DFT results

ThZnPN in #156 / HSE06+D3 / net magnetization: 0.00 μB/atom
trihafnium tetranitride (Hf3N4) in #11 / r2SCAN / net magnetization: 0.00 μB/atom
Rb3LuI6 in #14 / r²SCAN+rVV10 / net magnetization: 0.00 μB/atom
NbPSe in #71 / r²SCAN+rVV10 / net magnetization: 0.00 μB/atom
CeOs3 in #221 / PBE / net magnetization: 0.00 μB/atom
Ag3Te2S in #63 / r²SCAN+rVV10 / net magnetization: 0.00 μB/atom
LuPt in #63 / PBE / net magnetization: 0.00 μB/atom
PrIr3B2 in P6/mmm / r2SCAN (remark: 4f moments left out) / net magnetization: 0.00 μB/atom
Ba2AuO2Br in Immm / r²SCAN+rVV10 / net magnetization: 0.00 μB/atom
La(CN)3 in #225 / r²SCAN+rVV10 / net magnetization: 0.00 μB/atom
AcCuSe2 in #62 / r2SCAN / net magnetization: 0.00 μB/atom
GaAlP2 in #160 / HSE06+D3 / net magnetization: 0.00 μB/atom
BaIr2B2 in #139 / r2SCAN / net magnetization: 0.00 μB/atom
KVTeO5 in #14 / r2SCAN / net magnetization: 0.00 μB/atom
Lu5Pt2Sn in #140 / PBE / net magnetization: 0.00 μB/atom
ZrRu2SiC in #63 / r2SCAN / net magnetization: 0.00 μB/atom
CsThRe4P4 in P4/mmm / PBE / net magnetization: 0.00 μB/atom
Ta2N3Cl in C2/m / r2SCAN / net magnetization: 0.00 μB/atom
CaSeO3 in R-3 / r²SCAN+rVV10 / net magnetization: 0.00 μB/atom
CsSiN2H in C2/c / r²SCAN+rVV10 / net magnetization: 0.00 μB/atom
YCo2Al2C in P4/mmm / r2SCAN (remark: the magnetic order is undecided) / net magnetization: 0.29 μB/atom
LiZnAlF6 in #113 / r2SCAN / net magnetization: 0.00 μB/atom
Li4Ti5O12 in C2/c / r2SCAN / net magnetization: 0.00 μB/atom
BaAlSiH in #156 / r²SCAN+rVV10 / net magnetization: 0.00 μB/atom